Calculated properties

Within harmonic transition-state theory on optB88-vdW//rev-vdW-DF2, CH4* → CH3* + H* on Si-terminated NbSi2(10-12) with 7.8 CH3 nm⁻² preadsorbed (1.53 nm² cell) (remark: the same calculation in rev-vdW-DF2 missed its lab check on clean surfaces' barriers; the surface itself rearranges; may include a further rebuilding of the surface) is found to have a log10 of the forward rate constant in s⁻¹ (200 °C) of -2.7, a log10 of the forward rate constant in s⁻¹ (300 °C) of -0.5, a log10 of the forward rate constant in s⁻¹ (400 °C) of 1.0 and a log10 of the reaction probability per collision from the gas (300 °C, if the layer doesn't block it) of -11.8.

Within ωB97M-V//r2SCAN+rVV10, the etch step *Ta + *OH + HCl(g) → *Ta-Cl + H2O(g) (HCl turning OH into H2O) on OH-terminated a-Ta2O5, 4.7 OH/nm² (1.27 nm² cell) (remark: not checked against measurements; a barrierless path may exist; a higher saddle may lie on the way; one patch of a glass that a learned potential made; the saddle covers only a later part of the step; the saddle covers only part of the step; the surface is metastable, as it has a lower form) is found to have a reverse barrier (from the adsorbed products) of 0.10 eV.

Be migration by the vacancy mechanism in Nb2N (P-31m) (on Nb's site, paired with a vacancy of Nb) was studied in optB86b-vdW on r2SCAN geometries (remark: the same calculation in r2SCAN missed its lab check), where its activation energy of diffusion at a fixed vacancy concentration equals 2.21 eV.

Within HSE06, Ta on Hf's site next to interstitial H in monoclinic HfO2 (P21/c) (charge -1, spin 1/2, about C1 symmetry, nucleus: Hf with 7 O at 2.06 to 2.23 Å, 3.95 Å from the atom with the most spin) (remark: hardly checked against measurements for such a metal; the isotropic part lacks core polarization) is found to have an isotropic ¹⁷⁷Hf hyperfine coupling a of 6.55 MHz and an axial ¹⁷⁷Hf hyperfine coupling b (A∥ = a + 2b) of 0.41 MHz.

A C atom (in C2F2; bonded to F and C, and to N of the surface) of reacted hexafluorobutadiene (split into C2F3 (on N and Si), C2F2 (on N and Si) and F (on Si)) on pristine β-Si3N4(0001) (coverage 0.67 per nm²) was studied in r2SCAN ΔSCF on r2SCAN+rVV10 geometries (remark: its lab check passed, but had no case like this; the surface is metastable, as it has a lower form; other products may be lower), where its core-level C 1s binding energy (from the vacuum level of the adsorbate-free surface, calibrated to one measured line) equals 293.21 eV.

gaseous ZnMe(SiCl3) (name: methyl(trichlorosilyl)zinc) was studied in binary-encounter-Bethe (BEB) theory on G0W0 levels//ωB97X-D3(BJ) (remark: this method missed its lab check), where its peak total electron-impact ionization cross section equals 19.2 Å².

Within RPBE on r2SCAN geometries, indium incorporated on the aluminum sublattice (In_Al) in cubic AlOs (Pm-3m) (rich limits set by the pure elements or spontaneous vacancies, ignoring other compounds) (remark: not checked against measurements) is found to have a solution energy (Os-rich, In from bulk In) of 1.92 eV and a solution energy (Al-rich, In from bulk In) of 2.65 eV.

A Ga atom (bonded to 4 O; 3.27 Å from the defect) at interstitial H (charge -1; as H on metal; nearest metals Zn at 1.7 Å, Zn at 1.7 Å, Zn at 3.2 Å, Ga at 3.3 Å and Ga at 3.3 Å) in amorphous Ga-Zn mixed oxide with a molar Ga-to-Zn ratio of 1:1 was studied in r²SCAN (remark: not checked against measurements; a learned potential made the glass; usually not the lowest form at this charge; without the cell's charged background, about 0.2 eV higher per unit of positive charge; with the core hole its sign may differ), where its initial-state Ga 1s binding-energy shift (relative to its element's mean in the defect-free film) equals 0.26 eV and its initial-state Ga 1s binding-energy shift (relative to the same atom without the defect) equals 0.01 eV.

Within TASK, oxygen interstitial near the heterointerface of an amorphous Al2O3 film on amorphous In3GaZn2O8 (3.6 Å into the amorphous Al2O3 from interface 1, bonded to 1 Al + 1 In + 1 O at charge +1, bonded to 3 Al at charge -2) (remark: one site in one model; the glass itself may hold the carrier; the same calculation in HSE06 missed its lab check) is found to have a transition level above valence band of amorphous In3GaZn2O8 (0/-2) of 0.74 eV.

Within RPBE//rev-vdW-DF2, the reaction Si2H6* + Cl* → SiH3SiH2* + HCl* on Mo(321) precovered with 7.2 Cl per nm² (1.11 nm² cell) (remark: not checked against measurements; the layer rearranges into a higher form than its reference, and a lower one may exist; an adsorbed state may be short-lived; it may split as it lands; an adsorbate has partly split) is found to have a reaction energy (each species adsorbed separately) of 0.25 eV.

cubic CaO (Fm-3m) (in tension along [110], other stresses relaxed) was studied in r²SCAN (remark: past the first instability in r2SCAN), where its transverse strain (along [001], at 17.5% tensile strain) equals -4.1 %, its transverse strain (along [001], at 20% tensile strain) equals -4.7 %, its transverse strain (along [001], at 22.5% tensile strain) equals -5.2 %, its transverse strain (along [001], at 25% tensile strain) equals -5.6 %, its transverse strain (along [001], at 27.5% tensile strain) equals -6.1 % and its transverse strain (along [001], at 30% tensile strain) equals -6.6 %.

Within r2SCAN+rVV10, F at the Cu(111)/bilayer graphene coincidence interface (most stable interstitial site, one solute atom per 0.66 nm², matched at 12:13 surface cells, rotated by 16.1°, graphene strained by -1.5% and -1.5%) (remark: not checked against measurements; an idealized interface, with no sites tried inside the graphene) is found to have a segregation energy from a substitutional site in bulk Cu (negative if bound) of -2.08 eV.